Simulation summary

Formula, System, Method, Remark, q_Bader of the reacting Re atom at the TS [e], q_Bader of the reacting Ti atom at the TS [e], q_Bader of the reacting Cl atom at the TS [e]
bare Re(0001), "reaction TiCl4 → TiCl3* + Cl* (dissociative adsorption), 1.05 nm² cell", r2SCAN+rVV10, other bonds change too; the saddle covers only a later part of the step, -0.24, 1.48, -0.56